{"formula": "PtRh3Al4", "sg": "Im-3m", "xc": "MACE-MPA-0 (machine-learned potential)", "volume [Å³/atom]": 13.8}
{"formula": "AgMnSe₂", "sg": "P3̄m1, trigonal", "case": "neutral point defect Mn_Ag, 36-atom supercell, elemental reference states", "xc": "r2SCAN+rVV10", "defect formation energy [eV]": -1.39}
{"formula": "alpha-ruthenium triiodide", "sg": "R3̄, rhombohedral", "xc": "r2SCAN+rVV10+SOC", "density of states within about 0.2 eV of the Fermi level [states/eV per atom]": 1.087}
{"formula": "L10 VIr (101)", "sg": "P4/mmm, tetragonal", "case": "film 8.7 angstroms in thickness", "xc": "r2SCAN+D3(BJ)-ATM", "remark": "doubtful: it includes the strain energy of another functional's geometry", "surface energy [J/m2]": 2.70}